With r²SCAN with spin–orbit coupling, we obtain for free holes in KLaS₂ (potassium lanthanum sulfide) [R3̄m, No. 166] a Seebeck coefficient at 600 K (doping 1e+18 per cm³) of 803 μV/K, a Seebeck coefficient at 600 K (doping 1e+19 per cm³) of 605 μV/K, a Seebeck coefficient at 600 K (doping 1e+20 per cm³) of 410 μV/K and a Seebeck coefficient at 600 K (doping 1e+21 per cm³) of 236 μV/K.
With r²SCAN with spin–orbit coupling, we obtain for conduction electrons in Ca₂O₅W [C2, No. 5] a Seebeck coefficient at 600 K (doping 1e+18 per cm³) of -745 μV/K, a Seebeck coefficient at 600 K (doping 1e+19 per cm³) of -546 μV/K, a Seebeck coefficient at 600 K (doping 1e+20 per cm³) of -349 μV/K and a Seebeck coefficient at 600 K (doping 1e+21 per cm³) of -160 μV/K.
Calculations on electrons in L12 ZrPt3 [Pm-3m] with HSE06 with spin–orbit coupling yield a Seebeck coefficient at 600 K (doping 1e+18 per cm³) of -6 μV/K, a Seebeck coefficient at 600 K (doping 1e+19 per cm³) of -6 μV/K, a Seebeck coefficient at 600 K (doping 1e+20 per cm³) of -9 μV/K and a Seebeck coefficient at 600 K (doping 1e+21 per cm³) of -24 μV/K.
Calculations on conduction electrons in PbC₁₀N₂H₈Br₂ [C2/m, No. 12] with r²SCAN with spin–orbit coupling yield a Seebeck coefficient at 600 K (doping 1e+18 per cm³) of -690 μV/K, a Seebeck coefficient at 600 K (doping 1e+19 per cm³) of -492 μV/K, a Seebeck coefficient at 600 K (doping 1e+20 per cm³) of -294 μV/K and a Seebeck coefficient at 600 K (doping 1e+21 per cm³) of -95 μV/K.
Calculations on electrons in ScAl2F9 [P-3m1] with r²SCAN with spin–orbit coupling (remark: The electrons are so heavy that they may hop rather than move in bands, which the calculation assumes) yield a Seebeck coefficient at 600 K (doping 1e+18 per cm³) of -905 μV/K, a Seebeck coefficient at 600 K (doping 1e+19 per cm³) of -707 μV/K, a Seebeck coefficient at 600 K (doping 1e+20 per cm³) of -508 μV/K and a Seebeck coefficient at 600 K (doping 1e+21 per cm³) of -308 μV/K.
With r²SCAN with spin–orbit coupling, we obtain for conduction electrons in AsGePZn [I2₁2₁2₁, No. 24] a Seebeck coefficient at 600 K (doping 1e+18 per cm³) of -591 μV/K, a Seebeck coefficient at 600 K (doping 1e+19 per cm³) of -396 μV/K, a Seebeck coefficient at 600 K (doping 1e+20 per cm³) of -220 μV/K and a Seebeck coefficient at 600 K (doping 1e+21 per cm³) of -93 μV/K.
With r²SCAN with spin–orbit coupling, we obtain for conduction electrons in Ca₂SnO₄ (dicalcium stannate) [Cmce, No. 64] a Seebeck coefficient at 600 K (doping 1e+18 per cm³) of -478 μV/K, a Seebeck coefficient at 600 K (doping 1e+19 per cm³) of -283 μV/K and a Seebeck coefficient at 600 K (doping 1e+20 per cm³) of -114 μV/K.
With r²SCAN with spin–orbit coupling, we obtain for free holes in As₂S₃ (diarsenic trisulfide) [C2/m, No. 12] (remark: The undoped crystal's own electrons and holes change the coefficient by 10 μV/K or more up to 10¹⁹ per cm³ at 900 K, and the second set's often at heavier doping and lower temperature too. Those values hang on the gap, and on giving electrons and holes the same relaxation time. r2SCAN usually makes a gap too narrow. HSE06 gives these bands a gap of 1.42 eV) a Seebeck coefficient at 600 K (doping 1e+18 per cm³) of 694 μV/K, a Seebeck coefficient at 600 K (doping 1e+19 per cm³) of 497 μV/K, a Seebeck coefficient at 600 K (doping 1e+20 per cm³) of 302 μV/K and a Seebeck coefficient at 600 K (doping 1e+21 per cm³) of 121 μV/K.
Calculations on electrons in Ba3Ga2HfO8 [P-3m1] with HSE06 with spin–orbit coupling yield a Seebeck coefficient at 600 K (doping 1e+18 per cm³) of -469 μV/K, a Seebeck coefficient at 600 K (doping 1e+19 per cm³) of -275 μV/K and a Seebeck coefficient at 600 K (doping 1e+20 per cm³) of -108 μV/K.
Calculations on conduction electrons in GeO₉Rb₂Si₃ [P6₃/m, No. 176] with r²SCAN with spin–orbit coupling yield a Seebeck coefficient at 600 K (doping 1e+18 per cm³) of -480 μV/K, a Seebeck coefficient at 600 K (doping 1e+19 per cm³) of -285 μV/K and a Seebeck coefficient at 600 K (doping 1e+20 per cm³) of -114 μV/K.
Calculations on conduction electrons in chalcopyrite silver gallium ditelluride with r²SCAN with spin–orbit coupling (remark: The undoped crystal's own electrons and holes change the coefficient by 10 μV/K or more up to 10¹⁸ per cm³ at 900 K, and the second set's often at heavier doping and lower temperature too. Those values hang on the gap, and on giving electrons and holes the same relaxation time. r2SCAN usually makes a gap too narrow. HSE06 gives these bands a gap of 1.05 eV) yield a Seebeck coefficient at 600 K (doping 1e+18 per cm³) of -272 μV/K, a Seebeck coefficient at 600 K (doping 1e+19 per cm³) of -115 μV/K and a Seebeck coefficient at 600 K (doping 1e+20 per cm³) of -75 μV/K.
Calculations on conduction electrons in BiRhSe [P2₁3, No. 198] with HSE06 with spin–orbit coupling yield a Seebeck coefficient at 600 K (doping 1e+18 per cm³) of -74 μV/K, a Seebeck coefficient at 600 K (doping 1e+19 per cm³) of -482 μV/K, a Seebeck coefficient at 600 K (doping 1e+20 per cm³) of -309 μV/K and a Seebeck coefficient at 600 K (doping 1e+21 per cm³) of -130 μV/K.
Calculations on conduction electrons in niobium trisulphide-I [P1̄, No. 2] with HSE06 with spin–orbit coupling yield a Seebeck coefficient at 600 K (doping 1e+18 per cm³) of -605 μV/K, a Seebeck coefficient at 600 K (doping 1e+19 per cm³) of -408 μV/K, a Seebeck coefficient at 600 K (doping 1e+20 per cm³) of -219 μV/K and a Seebeck coefficient at 600 K (doping 1e+21 per cm³) of -72 μV/K.
With r²SCAN with spin–orbit coupling, we obtain for free holes in NH₄BePO₄ (beryllium ammonium phosphate) [Pna2₁, No. 33] a Seebeck coefficient at 600 K (doping 1e+18 per cm³) of 764 μV/K, a Seebeck coefficient at 600 K (doping 1e+19 per cm³) of 566 μV/K, a Seebeck coefficient at 600 K (doping 1e+20 per cm³) of 368 μV/K and a Seebeck coefficient at 600 K (doping 1e+21 per cm³) of 174 μV/K.
Calculations on conduction electrons in lithiowodginite (LiO₈Ta₃) with HSE06 with spin–orbit coupling yield a Seebeck coefficient at 600 K (doping 1e+18 per cm³) of -678 μV/K, a Seebeck coefficient at 600 K (doping 1e+19 per cm³) of -480 μV/K, a Seebeck coefficient at 600 K (doping 1e+20 per cm³) of -284 μV/K and a Seebeck coefficient at 600 K (doping 1e+21 per cm³) of -104 μV/K.
With HSE06 with spin–orbit coupling, we obtain for free holes in ordered Sr₀.₂₅Ca₀.₇₅TiO₃ [Pm, No. 6] a Seebeck coefficient at 600 K (doping 1e+18 per cm³) of 831 μV/K, a Seebeck coefficient at 600 K (doping 1e+19 per cm³) of 633 μV/K, a Seebeck coefficient at 600 K (doping 1e+20 per cm³) of 436 μV/K and a Seebeck coefficient at 600 K (doping 1e+21 per cm³) of 245 μV/K.